Calculations on GaAlAsBi (space group Pmc2₁) with r2SCAN meta-GGA yield an E_form of -0.22 eV/atom.
With optB88-vdW, we obtain for ordered Ta₀.₅Nb₀.₅B₂ (space group Pmmm) (superlattice with 1/1 periodicity) (remark: doubtful: it includes the strain energy of another functional's geometry) an E_form of -0.65 eV/atom.
With PET-OMat-S (machine-learned potential), we obtain for HgZnSeTe (space group R3m) an E_form of -0.32 eV/atom.
With HSE06 hybrid DFT, we obtain for Ta₃Rh₅ (space group Cmmm) an E_form of -0.72 eV/atom.
With r2SCAN+SOC, we obtain for La₂Ag₃Cu (space group Cm) an E_form of -0.26 eV/atom.
With DFT (PBEsol), we obtain for Sc₂CSb (space group P6₃/mmc) an E_form of -0.82 eV/atom.
With DFT (PBEsol), we obtain for LaNi₄Ga (space group Cmmm) an E_form of -0.45 eV/atom.
Calculations on NbB₃ (space group R3̄m) with WC yield an E_form of -0.42 eV/atom.